Computed values

ZrS in P4/nmm was studied in PW91, where its density of states within about 0.2 eV of the Fermi level equals 0.626 states/eV per atom and its mean Fermi velocity equals 5.349 10⁵ m/s.
Hf₅C₂N₃ in R-3m, no. 166 (-1.2% biaxial strain in the (0001) plane) was studied in optB88-vdW, where its density of states within about 0.2 eV of the Fermi level equals 0.229 states/eV per atom.
NbCo₂Cu in P3m1, no. 156 was studied in PW91, where its density of states within about 0.2 eV of the Fermi level equals 0.875 states/eV per atom, its mean Fermi velocity equals 3.193 10⁵ m/s, its spin polarisation near the Fermi level equals -47.95 % and its largest spin moment on one atom equals 1.663 μB.
Cd4GeS3Te2 in I4mm was studied in TPSS, where its density of states within about 0.2 eV of the Fermi level equals 0.124 states/eV per atom.
Within LDA, Sb₂RuAlO₆ in C2/m, no. 12 is found to have a density of states within about 0.2 eV of the Fermi level of 0.391 states/eV per atom and a largest spin moment on one atom of 0.001 μB.
Li₅TiNAs₂ in P4/mmm, no. 123 was studied in TPSS, where its density of states within about 0.2 eV of the Fermi level equals 0.143 states/eV per atom.
VBC in P-6m2 was studied in r²SCAN, where its density of states within about 0.2 eV of the Fermi level equals 0.526 states/eV per atom and its mean Fermi velocity equals 4.071 10⁵ m/s.
Within PBE, NiPb2 in Pnnm is found to have a density of states within about 0.2 eV of the Fermi level of 0.584 states/eV per atom, a Drude plasma energy (mean over directions) of 5.135 eV and a resistivity times mean free path, ρλ (mean over directions) of 12.65 10⁻¹⁶ Ω m².
NbCo₂Ni in P4/mmm, no. 123 was studied in PBE, where its density of states within about 0.2 eV of the Fermi level equals 1.329 states/eV per atom, its mean Fermi velocity equals 2.465 10⁵ m/s, its spin polarisation near the Fermi level equals -51.07 % and its largest spin moment on one atom equals 1.402 μB.
Ti3Ni3Ge2Si in P-6 was studied in r²SCAN, where its density of states within about 0.2 eV of the Fermi level equals 0.564 states/eV per atom.
Within PBE, PbZnS₂ in P-6m2, no. 187 is found to have a density of states within about 0.2 eV of the Fermi level of 0.128 states/eV per atom.
Within r²SCAN, Co₂Pd in P-6m2, no. 187 is found to have a density of states within about 0.2 eV of the Fermi level of 0.791 states/eV per atom, a spin polarisation near the Fermi level of -69.32 % and a largest spin moment on one atom of 2.185 μB.
ZrSi in Cmmm, no. 65 (on the lattice of TiSi) was studied in LDA, where its density of states within about 0.2 eV of the Fermi level equals 0.328 states/eV per atom, its mean Fermi velocity equals 7.952 10⁵ m/s, its shear modulus (Hill average) equals 110.9 GPa, its Young's modulus (Hill average) equals 295.0 GPa, its Poisson's ratio (Hill average) equals 0.330 and its longitudinal speed of sound in a polycrystal equals 7.801 km/s.
AuGa in Cmmm, no. 65 was studied in r²SCAN, where its density of states within about 0.2 eV of the Fermi level equals 0.249 states/eV per atom.
Within PBE+D3(BJ), hexagonal diamond Sn in P63/mmc (remark: doubtful) is found to have a density of states within about 0.2 eV of the Fermi level of 0.048 states/eV per atom.
Within r2SCAN+rVV10, AgCuNiSn in F-43m, no. 216 (+1.5% biaxial strain in the (001) plane) is found to have a density of states within about 0.2 eV of the Fermi level of 0.393 states/eV per atom and a mean Fermi velocity of 8.535 10⁵ m/s.
Within revPBE+D3(BJ), CaTl₂Si₂ in P4mm, no. 99 (-1% biaxial strain in the (110) plane) (remark: doubtful) is found to have a density of states within about 0.2 eV of the Fermi level of 0.253 states/eV per atom.
SnSi₄CGe₄ in R3m, no. 160 (at 9 GPa) was studied in LAK, where its density of states within about 0.2 eV of the Fermi level equals 0.058 states/eV per atom.
Hf3VN4 in Imm2 was studied in r²SCAN, where its density of states within about 0.2 eV of the Fermi level equals 0.422 states/eV per atom.
Within LDA, ordered Ta₀.₆Nb₀.₄C in C2/m, no. 12 (+1% uniaxial strain along [010]) is found to have a density of states within about 0.2 eV of the Fermi level of 0.326 states/eV per atom, an energy relative to the unstrained cell of 1.793 meV/atom and a uniaxial stress, positive in tension of 5.259 GPa.
rock-salt LaS (at 1.5 GPa) was studied in PBE+SOC, where its density of states within about 0.2 eV of the Fermi level equals 0.538 states/eV per atom and its mean Fermi velocity equals 7.319 10⁵ m/s.
Within LDA, PtMoSe2Te2 in Pm is found to have a density of states within about 0.2 eV of the Fermi level of 0.686 states/eV per atom.
beta-NbRu was studied in AM05+SOC, where its density of states within about 0.2 eV of the Fermi level equals 1.609 states/eV per atom and its mean Fermi velocity equals 3.256 10⁵ m/s.
Within PBE, HfTiMoN₃ in I4mm, no. 107 (remark: doubtful: the k-mesh, or the interpolation on it, may be too coarse) is found to have a density of states within about 0.2 eV of the Fermi level of 0.401 states/eV per atom.